bixbyite In2O3 [Ia-3], Mo on In's site next to interstitial O, charge 0, C1 symmetry, local vibrational mode: the 5th highest of 6, mostly of atoms other than the defect's O, in a phonon gap
functional: DFT-r2SCAN
remark: its lab check passed, but had no case like this
harmonic wavenumber: 278 cm-1

In<sub>3</sub>AlAs<sub>4</sub> [P-43m, no. 215], Mn on the Al site, chemically ordered alloy, elemental reservoirs (Δμ<sub>i</sub> = 0 for all species)
functional: rev-vdW-DF2 with HSE06 band edges
remark: not checked against measurements
formation energy with Fermi level in mid gap: 1.66 eV
most stable charge with Fermi level in mid gap: -1 e

bare α-Al2O3(0001), ordered monolayer of the carboxylic acid C5H10O2 (R-COOH → RCOO* + H*, R = butyl, H* on a surface anion)
functional: BEEF-vdW on rev-vdW-DF2 geometries
remark: this kind of calculation missed its lab check
packing density with the lowest energy per molecule (out of 2.56, 3.41 and 5.11): 3.41 molecules/nm²

scission of the Si-N bond of Si(NH<sub>2</sub>)<sub>2</sub>(OH)-NHSiH<sub>3</sub> (a Si3N4 model cluster) by OH⁻ in aqueous solution, explicit solvation by 2 further H2O, 1 mol dm⁻³ etchant, associative mechanism as an alternative to the lowest route found
functional: ωB97M-V/SMD//B3LYP-D4
remark: this method missed its lab check; ωB97M-V's Si-N barriers are far below those from measured etch rates
Gibbs energy barrier at 25 °C (largest rise from the reactants or any minimum reached first): 60.9 kJ/mol

monoclinic hafnium dioxide, Cu at an interstitial site complexed with Sc on the Hf site, total spin moment of 0 μB in the 0 charge state and 1 μB in the -1 charge state, with a metastable structure in the 0 charge state
functional: HISS
remark: one charge is never the lowest (negative U); the host also self-traps holes; such values missed their lab check
vertical emission energy if radiative (hole capture at charge -1): 4.54 eV

gaseous AlH2(OSiH3), name: dihydrido(siloxo)aluminium
functional: G0W0@ωB97X-D3(BJ)//ωB97X-D3(BJ)
binding energy of occupied level 1 (counted from the highest, with levels of like energy grouped): 11.1 eV

tetragonal rutile tin(IV) oxide, Cu on the Sn site, charge 0, spin 3/2, about C2v symmetry, nucleus: O with 1 Cu at 2.01 Å and 2 Sn at 2.05 Å, 2.01 Å from the atom with the most spin, mean of 4 alike
functional: PBEsol on HSE06 geometries
remark: the ground state is unsure
isotropic ¹⁷O hyperfine coupling a: -18.3 MHz
axial ¹⁷O hyperfine coupling b (A∥ = a + 2b): -6.70 MHz
quadrupole coupling eQVzz/h of ¹⁷O: 6.32 MHz
net spin on the atom (in its Voronoi cell): 0.210 electrons

monoclinic ZrO2 [P21/c], C on O's site next to Hf on Zr's site, charge +1, spin 1/2, on the O site with 3 Zr at a mean 2.09 Å, about C1 symmetry, nucleus: Hf with 6 O at 2.08 to 2.27 Å and 1 C at 2.22 Å, part of the defect, 2.22 Å from the atom with the most spin
functional: DD-PBE0 on HSE06 geometries
net spin on the atom (in its Voronoi cell): 0.016 electrons